The N_Se–N_Se center in 2H-WSe2 (polytype 2H, measured unit-cell dimensions, charge q = 0) was studied in r2SCAN meta-GGA (remark: such values missed their lab check, which had only other elements), where its defect-induced change in the 4f binding energy of one tungsten atom 1.2 Å from the center of the defect (initial-state model, relative to the perfect crystal) equals 0.34 eV, its W 4f core-electron binding energy shift ΔCEBE referenced to defect-free bulk (initial-state model, mean of 2 atoms at a distance of 2.6 Å from the defect centre) equals 0.04 eV, its initial-state ΔE_B(Se 3d), defective minus perfect crystal, for a single atom 2.8 Å from the defect centre (lower signed value of 2 site types there) equals -0.19 eV, its initial-state Se 3d core-level binding energy shift relative to the pristine crystal for an atom 2.8 Å from the defect center (higher value of 2 inequivalent site types at that distance) equals 0.01 eV, its Se 3d core-electron binding energy shift ΔCEBE referenced to defect-free bulk (initial-state model, mean of 2 atoms at a distance of 3.2 Å from the defect centre) equals -0.12 eV and its W 4f core-electron binding energy shift ΔCEBE referenced to defect-free bulk (initial-state model, mean of 2 atoms at a distance of 3.4 Å from the defect centre) equals 0.17 eV.
Within r2SCAN meta-GGA, the N_S–Cl_S center in 2H-WS2 (P6_3/mmc, no. 194) (polytype 2H, measured unit-cell dimensions, charge q = 0) (remark: such values missed their lab check, which had only other elements) is found to have a W 4f core-electron binding energy shift ΔCEBE referenced to defect-free bulk (initial-state model, mean of 3 atoms at a distance of 1.8 Å from the defect centre) of 0.28 eV, a S 2p core-electron binding energy shift ΔCEBE referenced to defect-free bulk (initial-state model, mean of 5 atoms at a distance of 3.3 Å from the defect centre) of 0.00 eV, a S 2p core-electron binding energy shift ΔCEBE referenced to defect-free bulk (initial-state model, mean of 6 atoms at a distance of 3.7 Å from the defect centre) of 0.02 eV and a W 4f core-electron binding energy shift ΔCEBE referenced to defect-free bulk (initial-state model, mean of 5 atoms at a distance of 4.8 Å from the defect centre) of -0.04 eV.